Simulation summary

compound  symmetry  system  observed  functional  result
SiC  R-3m, No. 166  -  SiC (3C, F-43m): smallest direct gap 6.0 eV (298 K)  HSE06@PBE  theoretical direct band gap 2.680 eV
SeOH₂  Pca2₁, No. 29  P = 3 GPa  -  HSE06+D3  theoretical direct band gap 3.244 eV
C₈H₈O₂Te₂  P-1, No. 2  -  -  HSE06+D3(BJ)  theoretical direct band gap 1.039 eV
LiAlSnSe₄  I-4, No. 82  -  -  hybrid DFT (HSE06)  theoretical direct band gap 2.729 eV; median optical transition energy E_med 6.423 eV
La2Zr2SiO9  C2/m  -  -  evGW@r²SCAN  theoretical direct band gap 6.795 eV
alpha-SnS  -  -0.8% (001) biaxial strain  unstrained SnS (orthorhombic, Pnma): smallest direct gap 1.3 eV  LAK  theoretical direct band gap 1.675 eV
C8O4Te2  Pnnm  -  -  HSE06+D3  theoretical direct band gap 1.630 eV
Cd₂Zn₈Se₃STe₆  Pm, No. 6  -  -  SCAN0  theoretical direct band gap 1.803 eV